Within PBEsol, HfNbO₄ [I4₁/a] (remark: doubtful: it includes the strain energy of another functional's geometry) is found to have an E_form of -3.2 eV/atom. InAlSb₂ [F4̄3m] was studied in PET-MAD-S 1.6 (machine-learned potential), where its E_form equals -0.2 eV/atom.